Computed values

NbSnS2Se2 (space group No. 164); HSE06+D3(BJ); lowest zone-centre optic mode frequency (negative when imaginary): 38.08 cm^-1
BaCaBO3F (space group No. 174); DFT-LDA; lowest zone-centre optic mode frequency (negative when imaginary): 107.5 cm^-1
TiMo2GaC2 (space group P63/mmc); PET-OMAD-S (machine-learned potential); lowest zone-centre optic mode frequency (negative when imaginary): 63.84 cm^-1
Au2SiS3 (space group No. 9); PET-MAD-S 1.6 (machine-learned potential); lowest zone-centre optic mode frequency (negative when imaginary): 37.58 cm^-1
BiSbAs2 (space group R3m), +1% uniaxial strain along [1-100], other dimensions held; DFT-LDA; lowest zone-centre optic mode frequency (negative when imaginary): 49.75 cm^-1
Ti3Ag (space group Pm-3n), -2% biaxial strain in the (001) plane; HSE; lowest zone-centre optic mode frequency (negative when imaginary): 124.2 cm^-1
CaMgLa2 (space group Fm-3m); optB88-vdW; lowest zone-centre optic mode frequency (negative when imaginary): 100.0 cm^-1
Al5P4As (space group No. 44), under 2 GPa pressure; GGA-PBEsol; lowest zone-centre optic mode frequency (negative when imaginary): 84.54 cm^-1; directionally averaged lattice thermal conductivity κ_L at room temperature: 37.32 W m-1 K-1; mean κ_lat of the monoisotopic crystal at room temperature: 37.32 W m-1 K-1
L12 Ni3Fe; PET-OMat-S (machine-learned potential); lowest zone-centre optic mode frequency (negative when imaginary): 202.1 cm^-1
HfW3B4 (space group No. 25); PET-OMAD-S (machine-learned potential); lowest zone-centre optic mode frequency (negative when imaginary): 111.6 cm^-1
Rb2TiCl6 (space group No. 148), in the Rb2ZrCl6 lattice; r²SCAN; lowest zone-centre optic mode frequency (negative when imaginary): 29.73 cm^-1; direction-averaged optical dielectric constant: 2.933; mean long-wavelength refractive index: 1.713; double refraction (n_e − n_o): 0.000
SrCa3S4 (space group No. 123), +0.75% [110] uniaxial strain; r²SCAN; lowest zone-centre optic mode frequency (negative when imaginary): 75.22 cm^-1; direction-averaged optical dielectric constant: 4.493; mean long-wavelength refractive index: 2.120
FrRb3I4 (space group No. 65); GGA-PBEsol; lowest zone-centre optic mode frequency (negative when imaginary): 20.48 cm^-1; direction-averaged optical dielectric constant: 2.898; mean long-wavelength refractive index: 1.702
Sn3AsO4F3 (space group No. 146); SevenNet-l3i5 (machine-learned potential); lowest zone-centre optic mode frequency (negative when imaginary): 39.34 cm^-1
BaSr2Zr3O9 (space group P4/mmm); GGA-PBEsol; lowest zone-centre optic mode frequency (negative when imaginary): -70.91 cm^-1; direction-averaged optical dielectric constant: 4.737; mean long-wavelength refractive index: 2.176; double refraction (n_e − n_o): -0.001
Lu2TeS (space group No. 160), in the Sc2TeS lattice; GGA-PBEsol; lowest zone-centre optic mode frequency (negative when imaginary): 124.8 cm^-1